Compound  Symmetry  Case  Method  Remark  Result
BaGaSnSb3  P21/m, No. 11  (010) surface, 9.0-Å-thick slab  GGA-PBEsol  -  electron affinity 3.98 eV
Zr4CS  P2/m, No. 10  -  SevenNet-l3i5 (machine-learned potential)  -  bulk modulus 125 GPa
cubic CsMnCl3  -  Bi atom occupying a Mn lattice site, 1 in every 8 substituted  DD-PBE0  -  total magnetization of the cell 4 μ_B; maximum spin magnetic moment on a single atom 4.543 μ_B
Ga2AlN2As  Imm2, No. 44  (100) surface, 6.8-Å-thick slab  GGA-PBEsol  -  vacuum work function 3.99 eV
Ti4FeCoIn2  P-1, No. 2  -  r²SCAN  -  E_form -0.20 eV per atom
Mg2CoZn3  R-3m  neutral Zn-on-Mg antisite, 24-atom cell  r²SCAN  -  electronic DOS in a window of about ±0.4 eV centered on the Fermi energy 0.442 states/eV per atom
ScAuGa  P63/mmc, No. 194  (11-20) surface, 8.8-Å-thick slab  r²SCAN  -  average nearest-neighbor distance 2.660 Å; slab thickness d between the centres of the outermost atoms 7.069 Å; minimum atomic pair distance r_min 2.502 Å
ScZr2Au6  C2/m  (010) surface, 15.3 Å film  r²SCAN  -  vacuum work function 4.45 eV
Pt3AgCu8  Pmmm  Zn substituting for Pt (next to 12 Cu), 1 in 12  r2SCAN+rVV10  -  electronic DOS in a window of about ±0.4 eV centered on the Fermi energy 0.351 states/eV per atom
AcTlSe2  R-3m, No. 166  (11-20) surface, 11.3-Å-thick slab  GGA-PBEsol  -  calculated minimum direct band gap 1.173 eV
Ge2MnTe4  R-3m, No. 166  Sn atom occupying a Mn lattice site, 1 in every 4 substituted  r2SCAN+rVV10  -  electronic DOS in a window of about ±0.4 eV centered on the Fermi energy 0.370 states/eV per atom; spin polarization near the Fermi level 32.44 %; total magnetization of the cell 10.48 μ_B; maximum spin magnetic moment on a single atom 4.037 μ_B
SrMg6Al2  P4/mmm, No. 123  neutral Al vacancy, 72-site supercell  r²SCAN  -  electronic DOS in a window of about ±0.4 eV centered on the Fermi energy 0.412 states/eV per atom
V3Cr3Pd2  R32, No. 155  -  SevenNet-0 (machine-learned potential)  -  transverse wave speed c_T in a polycrystalline solid 1.976 km/s; Debye characteristic temperature from elastic data 282.5 K
Ba2SrAg  Pnma  (010) surface, 16.6 Å film  BLYP  doubtful: it includes the strain energy of another functional's geometry  E_surf 0.46 J m-2
CaYPd6  P-6m2, No. 187  neutral Pd vacancy (site 2 of 2), pure-element reservoirs, 24-atom supercell  SCAN+rVV10  doubtful: it includes the strain energy of another functional's geometry  energy of formation 1.15 eV
Ti4CrAlN2  P-6m2  (11-20) surface, 5.9 Å film  LDA  doubtful  vacuum work function 2.95 eV
YScCSe  P63mc  (11-20) surface, 9.0 Å film  r²SCAN  -  calculated E_gap 0.59 eV
CoPtNi2  P4mm, No. 99  (110) surface, 5.5-Å-thick slab  r²SCAN  -  vacuum work function 5.01 eV
Ga2SiS  I-42d  (110) surface, 11.7 Å film  GGA-PBEsol  -  ionisation energy 5.11 eV
CuAs2Se  P3m1  sheet, 2 layers  r2SCAN+D3(BJ)  doubtful  vacuum work function 4.34 eV
TlGeVCl6  P312, No. 149  -  PBEsol+DMFT  -  largest long-lived d-shell local moment in the paramagnetic state 2.015 μ_B; maximum instantaneous local moment of a d shell 2.241 μ_B
Mn2GeI6  P-31m  neutral Mn-on-I antisite, 27-atom cell  mTASK  not the ground state  total magnetization of the cell 32 μ_B; maximum spin magnetic moment on a single atom 4.651 μ_B
YGa6  P4/nbm, No. 125  neutral Ga vacancy (3-fold site), in the gallium-rich limit, using a cell of 28 atoms  r2SCAN+rVV10+SOC  -  energy of formation 0.92 eV
Zn2HfGeO6  R3, No. 146  -  GGA-PBEsol  -  atomic volume 10.6 Å³/atom
RaCd2P2  I4/mmm, No. 139  -  GGA-PBEsol  -  lowest ω_opt(Γ) (< 0 if imaginary) 47.95 cm-1
Lu2Pt  Pnma, No. 62  (001) surface, 12.7-Å-thick slab  GGA-PBEsol  -  electronic DOS in a window of about ±0.2 eV centered on the Fermi energy 0.974 states/eV per atom
Pb4SnSSe4  C2/m, No. 12  (110) surface, 8.1-Å-thick slab  r²SCAN  -  E_surf 0.36 J m-2
SrPtAl2Si  I4mm, No. 107  -  SCAN+rVV10  -  electronic DOS in a window of about ±0.2 eV centered on the Fermi energy 0.341 states/eV per atom
Cr3CAs  Cmcm, No. 63  (110) surface, 8.4-Å-thick slab  r²SCAN  not the ground state; doubtful  electronic DOS in a window of about ±0.2 eV centered on the Fermi energy 0.491 states/eV per atom; spin polarization near the Fermi level 20.88 %; maximum spin magnetic moment on a single atom 3.042 μ_B
PdNiCuIn2  P3m1  neutral In-on-Pd antisite, 30-atom cell, from the pure elements  HSE  doubtful: it includes the strain energy of another functional's geometry  energy of formation 0.67 eV
NbVMo3  Cmcm  (001) surface, 4.4 Å film  HSE  doubtful: it includes the strain energy of another functional's geometry  E_surf 2.96 J m-2
SrW2O6  C2/m, No. 12  -  vdW-DF3-opt2  -  calculated E_LUMO − E_HOMO 1.380 eV